First-principles data

r²SCAN+rVV10 + harmonic transition-state theory on rescaled rev-vdW-DF2 geometries and vibrations predicts that H out-diffusion at the Si-terminated tetragonal MoSi2(112) surface (the most weakly bound atom of an adsorbed layer of 9.7 H atoms/nm² (8 per cell), with the others left on the surface, from its most stable site 2.15 to 4.3 Å deep to that up to 2.15 Å deep, no tunneling) (remark: not checked against measurements; a lower minimum on the inner side makes the barrier from there higher) has a rate constant at 200 °C expressed as log₁₀(k/s⁻¹) of 11.3, a rate constant at 300 °C expressed as log₁₀(k/s⁻¹) of 11.7 and a rate constant at 400 °C expressed as log₁₀(k/s⁻¹) of 11.9.
DD-PBE0 on HSE06 geometries predicts that interstitial Zr in monoclinic ZrO2 (P21/c) (charge -1, spin 1/2, about C1 symmetry, nucleus: Zr with 7 O at 2.14 to 2.31 Å and 1 Zr at 2.67 Å, with the most spin) (remark: hardly checked against measurements for such a metal; the orbital term is left out, and may be large; the isotropic part lacks core polarization) has a ⁹¹Zr dipolar hyperfine term T (A∥ = a_iso + 2T) of -14.8 MHz.
optB88-vdW//rev-vdW-DF2 gives the dissociation of adsorbed NH3 into adsorbed NH2 and H on F-precovered Ir(111) (13.6 F atoms per nm²) (slab area 1.03 × 10⁻¹⁴ cm² per cell) (remark: the same calculation in rev-vdW-DF2 missed its lab check on clean surfaces' barriers) an Ea from the adsorbed reactant of 2.28 eV, a reverse activation barrier from the separately adsorbed products of 0.84 eV and a transition-state destabilization relative to the clean surface, both energies referenced to the gas (positive = less stable) of -0.85 eV.
HISS gives the point defect Ru(i) in α-Al2O3 (R-3c) (μ_tot(q = -1) = 1 μB, μ_tot(q = -2) = 0 μB) (remark: one charge is never the lowest (negative U); such values missed their lab check) an E_rel (q = -1, from the q = -2 geometry) of 1.82 eV, a Huang–Rhys factor in charge state -1, starting from the geometry of charge state -2 of 54, an effective mode energy in charge state -1, one-dimensional -1/-2 configuration coordinate of 28 meV, an E_rel (q = -2, from the q = -1 geometry) of 1.91 eV, a Huang–Rhys factor in charge state -2, starting from the geometry of charge state -1 of 45 and an effective mode energy in charge state -2, one-dimensional -1/-2 configuration coordinate of 37 meV.
LAK on r²SCAN geometries gives an O atom (bonded to 1 Ga and 3 Zn; 3.94 Å from the defect) at an O vacancy holding one H (charge +1; as H on metal; the missing O was bonded to 1 In, 1 Ga and 1 Zn; nearest metals Ga at 1.7 Å, Zn at 2.0 Å, In at 2.3 Å, Ga at 2.8 Å and Ga at 3.3 Å) in InGaZnO4 (amorphous, low density, 5.53 g/cm³) (remark: such values missed their lab check; a learned potential made the glass; includes a lasting rearrangement of the glass) a ¹⁷O C_Q of -3.98 MHz.
rev-vdW-DF2//r²SCAN+rVV10 predicts that the reaction NMe2* → NMe* + CH3* (ligand's decomposition on a metal; following HNMe2 → NMe2* + H) on bare Ru(0001) (1.01 nm² cell) (remark: a lower path may exist) has a forward reaction barrier, Ea,fwd of 1.41 eV and a reverse barrier of 2.31 eV.
ωB97M-V//ωB97X-D3(BJ) predicts that gaseous ZnMe(GeH3) (name: (germyl)(methyl)zinc) has a change in cation energy upon geometry optimization from the neutral structure of -0.51 eV.
harmonic transition-state theory on optB88-vdW//rev-vdW-DF2 gives the surface reaction MoI3_ads → MoI2_ads + I_ads on single-crystal Mo(111) (remark: the same calculation in rev-vdW-DF2 missed its lab check on barriers) a log10(k1/s⁻¹), forward step, T = 200 °C of 8.9, a log10(k1/s⁻¹), forward step, T = 300 °C of 9.5, a log10(k1/s⁻¹), forward step, T = 400 °C of 9.9 and a 300 °C reverse rate constant per site at unit coverages, log10(k/s⁻¹) of 9.3.
r²SCAN gives the Σ5 (210)[001] symmetric tilt grain boundary in fcc Al (uniaxial tensile strain along the GB normal, no Poisson contraction, 0 K, 32-site bicrystal, narrowest width 4.0 Å, GB separation 15 Å, cutoff energy 450 eV) (remark: not checked against measurements; usually a few % past an instability) a highest normal stress reached in ideal tensile deformation of 10.8 GPa.
a collision-limit estimate on ωB97M(2)//PBE0-D3(BJ) gives the gas-phase reaction Cu(hfac)(CO) → Cu(hfac) + CO (hfac: hexafluoroacetylacetonato) (remark: not checked against measurements) a log₁₀ of the upper-bound high-pressure-limit rate coefficient in s⁻¹ at 200 °C of -1.5, a log₁₀ of the upper-bound high-pressure-limit rate coefficient in s⁻¹ at 300 °C of 1.9 and a log₁₀ of the upper-bound high-pressure-limit rate coefficient in s⁻¹ at 400 °C of 4.2.
r²SCAN+rVV10 gives an O dangling bond (backed by two Al) with F in place of the O near the interface of amorphous Al2O3 on monolayer MoS2 (2.0 Å into the amorphous Al2O3 from interface 2) (remark: one site in one model; shallow levels aren't counted) an energetically favoured defect charge q throughout the energy gap of single-layer MoS2 of 0.00 e.
r²SCAN+rVV10 predicts that scandium-doped zinc blende AlN, 16.7 at.% on the cation sublattice (zero stress, one Al40Sc8N48 special quasirandom structure (SQS)) (remark: not checked against measurements) has a relative energy with respect to the wurtzite phase of 95.6 meV per formula unit.
ωB97M-V//ωB97X-D3(BJ) gives the gas-phase dissociative ionization e⁻ + Mo(cod)(CO)3 → Mo(cod)(CO)2 + CO⁺ + 2 e⁻ (cod: 1,5-cyclooctadiene) (remark: not checked against measurements) a thermodynamic threshold energy at 0 K of 16.03 eV.
rev-vdW-DF2 on r²SCAN+rVV10 geometries predicts that single Cr atom on freestanding 1T-PtSe2 monolayer with two Se vacancies at nearest sites on opposite faces (remark: not checked against measurements; may not be converged; a trap on the path costs more to leave; leaving the opening costs more) has an energy barrier for passing through the monolayer from the landing site of 0.42 eV.
B2GP-PLYP-D3(BJ)//ωB97X-D3(BJ) gives the CHBr2⁺ + F + 2e⁻ channel in electron ionization of gaseous CHFBr2 (remark: this method's mean absolute error is over its lab check's limit) a thermodynamic threshold energy at 0 K of 12.53 eV.
PBE0-D3(BJ)//ωB97X-D3(BJ) predicts that the gas-phase dissociative ionization e⁻ + PhCF3 → C7H4F3 (SMILES FC(F)(F)c1[c]cccc1) + H⁺ + 2 e⁻ (parent molecule: trifluoromethylbenzene) has a thermodynamic threshold energy at 0 K of 18.35 eV.